First-principles data

compound; space group; method; ΔEf [eV/atom]
Lu₃CuO₆; P-1, #2; r2SCAN; -3.05
CaLa₆Zn₂; C2/m, #12; r2SCAN; -0.15
K₆AgSn₂; R-3m, #166; r2SCAN; -0.17
CaFe₂B₆; Immm, #71; r2SCAN; -0.35